Simulation summary

ScPdLa<sub>2</sub>O<sub>6</sub> (C2/m, monoclinic) by r2SCAN meta-GGA -> effective mass of conduction electrons along a direction inclined 8° to the reciprocal lattice vector a* 2.4 m_e, conduction-band effective mass at 8° from the c axis 3.0 m_e, electron effective mass along the b axis 3.1 m_e